First-principles data

With HSE06, we obtain for the (010) surface of K2BaCd2Te4 (C2/m) (6.9 Å film) (remark: doubtful: it includes the strain energy of another functional's geometry) a surface energy σ of 0.43 J m-2.
With r2SCAN, we obtain for CrCo2 (Cmcm) a unit-cell parameter a of 2.459 angstrom, a b of 12.78 angstrom, a unit-cell edge length c of 3.931 angstrom, a density ρ of 9.135 g/cm³, an average nearest-neighbor distance ⟨d_NN⟩ of 2.421 angstrom and a minimum distance between any two atoms of 2.417 angstrom.